With r²SCAN+U, we obtain for Ca1 Ni1 O8 S2 (C2/m) a m_e* (DOS) of 28 m₀, an effective density of states in the conduction band at 300 K of 3.8e+21 cm⁻³, a splitting between the lowest CB and the next like-spin CB of 0.10 eV, a hole effective mass m_h* of 4.3 m₀, a m_dh* of 4.7 m₀ and a valence-band effective DOS at 300 K of 2.6e+20 cm⁻³.
With r2SCAN, we obtain for YAcGeO5 (C2/c) a m_e* (DOS) of 0.39 m₀, an effective density of states in the conduction band at 300 K of 6.2e+18 cm⁻³, an E_CB2 − E_CB1 of 1.38 eV, a hole effective mass m_h* of 2.0 m₀, a m_dh* of 6.9 m₀ and a valence-band effective DOS at 300 K of 4.6e+20 cm⁻³.
Calculations on SrCuCo2F8 (Cmmm) with r²SCAN+U yield a m_e* (DOS) of 19 m₀, an effective density of states in the conduction band at 300 K of 2e+21 cm⁻³, a splitting between the lowest CB and the next like-spin CB of 2.33 eV, a hole effective mass m_h* of 7.4 m₀, a m_dh* of 12 m₀ and a valence-band effective DOS at 300 K of 9.8e+20 cm⁻³.
With r²SCAN+rVV10, we obtain for C12H23N2P (Cmc21) a m_e* (DOS) of 3.7 m₀, an effective density of states in the conduction band at 300 K of 1.8e+20 cm⁻³, an E_CB2 − E_CB1 of 0.16 eV, a hole effective mass m_h* of 35 m₀, a m_dh* of 14 m₀ and a valence-band effective DOS at 300 K of 1.3e+21 cm⁻³.
With r2SCAN, we obtain for Be1 Se2 Zn1 (I-42d) a m_e* (DOS) of 0.44 m₀, an effective density of states in the conduction band at 300 K of 7.4e+18 cm⁻³, an E_CB2 − E_CB1 of 0.00 eV, a hole effective mass m_h* of 0.65 m₀, a m_dh* of 1.4 m₀ and a valence-band effective DOS at 300 K of 4e+19 cm⁻³.
Calculations on Na2RuO3 (C2/c) with r2SCAN yield a m_e* (DOS) of 21 m₀, an effective density of states in the conduction band at 300 K of 2.5e+21 cm⁻³, a splitting between the lowest CB and the next like-spin CB of 0.00 eV, a hole effective mass m_h* of 9.4 m₀, a m_dh* of 9.0 m₀ and a valence-band effective DOS at 300 K of 6.8e+20 cm⁻³.
Calculations on Be1 K2 O2 (P21/c) with r2SCAN yield a m_e* (DOS) of 0.48 m₀, an effective density of states in the conduction band at 300 K of 8.2e+18 cm⁻³, an E_CB2 − E_CB1 of 2.05 eV, a hole effective mass m_h* of 6.1 m₀, a m_dh* of 22 m₀ and a valence-band effective DOS at 300 K of 2.5e+21 cm⁻³.
With r²SCAN+rVV10, we obtain for KMgZnCl5 (C2/c) a m_e* (DOS) of 0.43 m₀, an effective density of states in the conduction band at 300 K of 7e+18 cm⁻³, an E_CB2 − E_CB1 of 0.78 eV, a hole effective mass m_h* of 4.0 m₀, a m_dh* of 8.3 m₀ and a valence-band effective DOS at 300 K of 6e+20 cm⁻³.
Calculations on LiSr2Al(CN2)4 (C2/c) with r2SCAN yield a m_e* (DOS) of 0.94 m₀, an effective density of states in the conduction band at 300 K of 2.3e+19 cm⁻³, an E_CB2 − E_CB1 of 0.65 eV, a hole effective mass m_h* of 2.3 m₀, a m_dh* of 3.7 m₀ and a valence-band effective DOS at 300 K of 1.8e+20 cm⁻³.
Calculations on Li3Tl3MgCl8 (R-3m) with r²SCAN+rVV10 yield a m_e* (DOS) of 0.44 m₀, an effective density of states in the conduction band at 300 K of 7.2e+18 cm⁻³, an E_CB2 − E_CB1 of 1.06 eV, a hole effective mass m_h* of 0.85 m₀, a m_dh* of 1.4 m₀ and a valence-band effective DOS at 300 K of 4.3e+19 cm⁻³.
With r²SCAN+U, we obtain for Ca3CoNb2O9 (P21/c) a m_e* (DOS) of 4.7 m₀, an effective density of states in the conduction band at 300 K of 2.6e+20 cm⁻³, a splitting between the lowest CB and the next like-spin CB of 0.02 eV, a hole effective mass m_h* of 8.8 m₀, a m_dh* of 6.1 m₀ and a valence-band effective DOS at 300 K of 3.8e+20 cm⁻³.
Calculations on B5 Ce1 O10 Zn1 (P21/c) with r²SCAN+U yield a m_e* (DOS) of 17 m₀, an effective density of states in the conduction band at 300 K of 1.8e+21 cm⁻³, a splitting between the lowest CB and the next like-spin CB of 0.00 eV, an energy separation to the opposite-spin conduction band minimum of 0.85 eV, a m_dh* of 24 m₀ and a valence-band effective DOS at 300 K of 2.9e+21 cm⁻³.
Calculations on C8H15NO2 (P-1) with r²SCAN+rVV10 yield a m_e* (DOS) of 7.2 m₀, an effective density of states in the conduction band at 300 K of 4.8e+20 cm⁻³, an E_CB2 − E_CB1 of 0.12 eV, a hole effective mass m_h* of 18 m₀, a m_dh* of 16 m₀ and a valence-band effective DOS at 300 K of 1.6e+21 cm⁻³.
With r²SCAN+rVV10, we obtain for K2Fe2SeS3 (P1) a m_e* (DOS) of 4.7 m₀, an effective density of states in the conduction band at 300 K of 2.6e+20 cm⁻³, a splitting between the lowest CB and the next like-spin CB of 0.04 eV, an energy separation to the opposite-spin conduction band minimum of 0.01 eV, a hole effective mass m_h* of 1.3 m₀ and a m_dh* of 2.0 m₀.
With r²SCAN+rVV10, we obtain for KCmGeS4 (P21) a m_e* (DOS) of 1.9 m₀, an effective density of states in the conduction band at 300 K of 6.4e+19 cm⁻³, a splitting between the lowest CB and the next like-spin CB of 0.16 eV, a hole effective mass m_h* of 0.95 m₀, a m_dh* of 2.3 m₀ and a valence-band effective DOS at 300 K of 8.5e+19 cm⁻³.
With r2SCAN, we obtain for Ag3 Br2 F6 P1 (C2/m) a m_e* (DOS) of 0.48 m₀, an effective density of states in the conduction band at 300 K of 8.3e+18 cm⁻³, an E_CB2 − E_CB1 of 2.38 eV, a hole effective mass m_h* of 1.1 m₀, a m_dh* of 1.6 m₀ and a valence-band effective DOS at 300 K of 5e+19 cm⁻³.
Calculations on K1 P1 Pd1 S4 (P42/mnm) with r²SCAN+rVV10 yield a m_e* (DOS) of 0.95 m₀, an effective density of states in the conduction band at 300 K of 2.3e+19 cm⁻³, an E_CB2 − E_CB1 of 0.05 eV, a hole effective mass m_h* of 3.8 m₀, a m_dh* of 10 m₀ and a valence-band effective DOS at 300 K of 8.2e+20 cm⁻³.
With r2SCAN, we obtain for Bi1 F11 Y2 (Ibam) a m_e* (DOS) of 1.2 m₀, an effective density of states in the conduction band at 300 K of 3.2e+19 cm⁻³, an E_CB2 − E_CB1 of 0.05 eV, a hole effective mass m_h* of 27 m₀, a m_dh* of 19 m₀ and a valence-band effective DOS at 300 K of 2.1e+21 cm⁻³.
Calculations on CaMg2Se3 (Immm) with r2SCAN yield a m_e* (DOS) of 0.82 m₀, an effective density of states in the conduction band at 300 K of 1.9e+19 cm⁻³, an E_CB2 − E_CB1 of 0.29 eV, a hole effective mass m_h* of 0.76 m₀, a m_dh* of 0.77 m₀ and a valence-band effective DOS at 300 K of 1.7e+19 cm⁻³.
Calculations on Sr2SiO4 (P21/m) with r2SCAN yield a m_e* (DOS) of 0.45 m₀, an effective density of states in the conduction band at 300 K of 7.6e+18 cm⁻³, an E_CB2 − E_CB1 of 1.22 eV, a hole effective mass m_h* of 3.0 m₀, a m_dh* of 3.6 m₀ and a valence-band effective DOS at 300 K of 1.7e+20 cm⁻³.
Calculations on C10H14LiN5O3 (P-1) with r²SCAN+rVV10 yield a m_e* (DOS) of 17 m₀, an effective density of states in the conduction band at 300 K of 1.7e+21 cm⁻³, an E_CB2 − E_CB1 of 0.08 eV, a hole effective mass m_h* of 16 m₀, a m_dh* of 8.8 m₀ and a valence-band effective DOS at 300 K of 6.5e+20 cm⁻³.
Calculations on NaGa(SO4)2 (C2/m) with r2SCAN yield a m_e* (DOS) of 0.72 m₀, an effective density of states in the conduction band at 300 K of 1.5e+19 cm⁻³, an E_CB2 − E_CB1 of 2.34 eV, a hole effective mass m_h* of 2.2 m₀, a m_dh* of 2.9 m₀ and a valence-band effective DOS at 300 K of 1.2e+20 cm⁻³.
With r²SCAN+rVV10, we obtain for Ge1 K1 Rb1 S3 (C2/m) a m_e* (DOS) of 1.1 m₀, an effective density of states in the conduction band at 300 K of 2.9e+19 cm⁻³, an E_CB2 − E_CB1 of 0.85 eV, a hole effective mass m_h* of 3.2 m₀, a m_dh* of 4.1 m₀ and a valence-band effective DOS at 300 K of 2.1e+20 cm⁻³.
Calculations on C20H18N4 (P-1) with r²SCAN+rVV10 yield a m_e* (DOS) of 4.0 m₀, an effective density of states in the conduction band at 300 K of 2e+20 cm⁻³, an E_CB2 − E_CB1 of 0.16 eV, a hole effective mass m_h* of 6.0 m₀, a m_dh* of 5.1 m₀ and a valence-band effective DOS at 300 K of 2.9e+20 cm⁻³.
Calculations on Cs2CO3 (cesium carbonate) (Pnma) with r2SCAN yield a m_e* (DOS) of 0.58 m₀, an effective density of states in the conduction band at 300 K of 1.1e+19 cm⁻³, an E_CB2 − E_CB1 of 0.69 eV, a hole effective mass m_h* of 14 m₀, a m_dh* of 12 m₀ and a valence-band effective DOS at 300 K of 1.1e+21 cm⁻³.
Calculations on Na3 S6 Sm2 Tm1 (C2/m) with r2SCAN yield a m_e* (DOS) of 1.4 m₀, an effective density of states in the conduction band at 300 K of 4.1e+19 cm⁻³, an E_CB2 − E_CB1 of 0.39 eV, a hole effective mass m_h* of 1.2 m₀, a m_dh* of 2.5 m₀ and a valence-band effective DOS at 300 K of 9.6e+19 cm⁻³.
With r2SCAN, we obtain for KBa2AcF8 (I-4m2) a m_e* (DOS) of 0.52 m₀, an effective density of states in the conduction band at 300 K of 9.4e+18 cm⁻³, an E_CB2 − E_CB1 of 0.62 eV, a hole effective mass m_h* of 16 m₀, a m_dh* of 23 m₀ and a valence-band effective DOS at 300 K of 2.8e+21 cm⁻³.
With r²SCAN+rVV10, we obtain for C9H8Cl2O (P21/c) a m_e* (DOS) of 2.5 m₀, an effective density of states in the conduction band at 300 K of 1e+20 cm⁻³, an E_CB2 − E_CB1 of 0.00 eV, a hole effective mass m_h* of 3.5 m₀, a m_dh* of 3.1 m₀ and a valence-band effective DOS at 300 K of 1.4e+20 cm⁻³.
Calculations on Cr10 Ni3 O18 (P-3) with r²SCAN+U yield a m_e* (DOS) of 9.4 m₀, an effective density of states in the conduction band at 300 K of 7.2e+20 cm⁻³, a splitting between the lowest CB and the next like-spin CB of 0.00 eV, a hole effective mass m_h* of 21 m₀, a m_dh* of 13 m₀ and a valence-band effective DOS at 300 K of 1.1e+21 cm⁻³.
With r2SCAN, we obtain for F4 K2 O1 Ru1 (Pbam) a m_e* (DOS) of 8.2 m₀, an effective density of states in the conduction band at 300 K of 5.9e+20 cm⁻³, a splitting between the lowest CB and the next like-spin CB of 0.00 eV, a m_dh* of 32 m₀, a valence-band effective DOS at 300 K of 4.6e+21 cm⁻³ and a spacing between the uppermost valence band and the next one of like spin of 0.00 eV.
With r²SCAN+U, we obtain for Co1 La2 O6 Pd1 (P21/c) a m_e* (DOS) of 5.4 m₀, an effective density of states in the conduction band at 300 K of 3.2e+20 cm⁻³, a splitting between the lowest CB and the next like-spin CB of 0.00 eV, a hole effective mass m_h* of 1.5 m₀, a m_dh* of 1.6 m₀ and a valence-band effective DOS at 300 K of 5.1e+19 cm⁻³.
With r²SCAN+rVV10, we obtain for Ag2 Ba1 Te2 (I4/mmm) a m_e* (DOS) of 0.74 m₀, an effective density of states in the conduction band at 300 K of 1.6e+19 cm⁻³, an E_CB2 − E_CB1 of 0.52 eV, a hole effective mass m_h* of 0.75 m₀, a m_dh* of 4.2 m₀ and a valence-band effective DOS at 300 K of 2.2e+20 cm⁻³.